LDA run on Be2 Os4 Si3 (Cmmm) finished: ΔE_f = -0.39 eV/atom
r2SCAN run on Fe1 I1 Se1 (Cc) finished: ρ = 4.45 g/cm3, cohesive energy = 3.10 eV/atom
a fit to the RPA's screening (on r2SCAN's bands) run on Al1 Mg2 O6 Ta1 (R3) finished: range-separation parameter = 1.45 Å⁻¹
PBE run on cubic FeF3 (Pm-3m) finished: ΔE_f = -2.19 eV/atom [experiment: FeF3 (trigonal, R-3c): formation enthalpy = -1042 kJ/mol]
r2SCAN+rVV10 run on Cu1 F4 Fe2 O2 (P42/mnm) finished: ΔE_f = -2.02 eV/atom
HSE06+D3 run on Br3 C1 N1 (Pnma) finished: computed E_g^dir = 4.76 eV, ρ = 3.21 g/cm3
r2SCAN run on CoNiGe2 (P21/m) finished: computed energy band gap = 0.00 eV
PBEsol+DMFT at 600 K with a fixed double counting, paramagnetic run on B5 Mn1 Ta4 (Cmcm), double counting: fixed, kelvin: 600 finished: E_g (DMFT, paramagnetic) = 0.0 eV, largest persistent on-site moment along one axis in the paramagnetic DMFT solution = 1.8 μB, largest instantaneous local magnetic moment along one axis from DMFT = 2.56 μB
HSE06 run on Cs2TlPCl6 (Fm-3m) finished: computed E_g^dir = 1.66 eV
PBE run on β′-YMg7 finished: modulus of rigidity (G) = 19 GPa, modulus of elasticity in tension = 49 GPa
r2SCAN run on As3 Au2 La3 Pt1 (P3m1) finished: ΔE_f = -1.04 eV/atom
r2SCAN run on Co3 Hf1 Si2 (P6/mmm), NSP calculation finished: volume = 12.4 A^3/atom
r2SCAN run on KMn2P2 (I4/mmm) finished: maximum on-site magnetic moment = 3.45 μB, μ_0M_s = 0.00 T, magnitude of the spin polarisation P at the Fermi energy = 0.0 %, E(lowest non-FM order) − E(FM) = -296.6 meV per magnetic atom
r2SCAN run on K1 Np1 O6 Ra2 (I4/m) finished: ρ = 7.51 g/cm3, E_hull (compound itself excluded from the hull) = -31 meV atom⁻¹, cohesive energy = 5.34 eV/atom
PBE run on Ga1 Ni3 Pu1 Sc1 (P-3m1) finished: magnetic moment per atom = 0.00 μ_B/atom
r2SCAN run on Ir1 Na1 P1 (P4/nmm) finished: ΔE_f = -0.58 eV/atom
r2SCAN run on Hg2 In1 K1 (Fm-3m) finished: magnetic moment per atom = 0.00 μ_B/atom
PBE run on A15 Ti3Sb finished: magnetic moment per atom = 0.00 μ_B/atom
r2SCAN run on Li2 S5 Si2 (I-4) finished: computed E_g^dir = 4.21 eV
r2SCAN+rVV10 run on Cl1 In1 (Fm-3m) finished: computed energy band gap = 1.38 eV
r2SCAN run on B1 C3 U3 (Cmcm) finished: ρ = 12.70 g/cm3, E_hull (compound itself excluded from the hull) = 28 meV atom⁻¹, cohesive energy = 6.84 eV/atom, density of states at the Fermi level = 0.77 per eV per atom
HSE06 run on F2 Ti1 (Fm-3m) finished: computed E_g^dir = 3.41 eV, ρ = 4.15 g/cm3 [experiment: F2 Ti1 (phase not stated): density = 3.79 g/cm³ (powder, 298 K)]
r2SCAN run on NaHfI5 (C2) finished: ΔE_f = -1.16 eV/atom
a test of r2SCAN+U's magnetic order (no splitting calculated) run on F4 Fe1 Li1 (P-421m) finished: mean altermagnetic spin-splitting energy calculated with the HSE06 hybrid functional = 0.000 eV